Within DFT-LDA, HfWN2 (space group P-6m2, No. 187) is found to have a density of states within about 0.4 eV of the Fermi level of 0.192 states/eV per atom. ZrMoTe4 (space group P-6m2) was studied in DFT-LDA, where its density of states within about 0.4 eV of the Fermi level equals 0.455 states/eV per atom.